Crystal & Space group & System & expt. & Method & Result \\
\hline
Ba & Im-3m & at 4.5 GPa & Ba (bcc, Im-3m) at ambient pressure: a = 5.01 Å (298 K); Ba (cubic, Im-3m) at ambient pressure: density = 3.62 g/cm³ & DFT (PBEsol) & lattice constant a 4.371 Å; density 5.460 g/cm³; mean distance to the nearest neighbour 3.786 Å; shortest distance from Ba to its first shell of neighbours 3.786 Å; longest distance from Ba to its first shell of neighbours 3.786 Å; change in volume -28.05 % \\
ordered Sc₀.₅Ga₀.₅N & P3m1 & -1% biaxial strain in the (0001) plane & - & DFT (PBEsol) & lattice constant a 3.325 Å; lattice constant c 5.284 Å; density 4.684 g/cm³; mean distance to the nearest neighbour 1.979 Å; shortest distance from Ga to its first shell of neighbours 1.946 Å; longest distance from Ga to its first shell of neighbours 2.001 Å \\
rocksalt SrSe & Fm3̄m & - & a = 6.23 Å (cF8), density = 4.54 g/cm³ & DFT (PBEsol) & lattice constant a 6.195 Å; density 4.653 g/cm³; mean distance to the nearest neighbour 3.098 Å \\
hexagonal Li₃P & - & +1% biaxial strain in the (0001) plane & unstrained Li3P (Na3As type, P63/mmc): a = 4.273, c = 7.594 Å; unstrained Li3P (hexagonal, P63/mmc): density = 1.43 g/cm³ & DFT (PBEsol) & lattice constant a 4.243 Å; lattice constant c 7.500 Å; density 1.471 g/cm³; mean distance to the nearest neighbour 2.473 Å; shortest distance from P to its first shell of neighbours 2.450 Å; longest distance from P to its first shell of neighbours 2.749 Å \\